First-principles data

HISS gives As$_{3}$Hf$_{2}$Pb (space group P$\bar{4}$m2) a calculated E$_{gap}$ of 0.0 eV.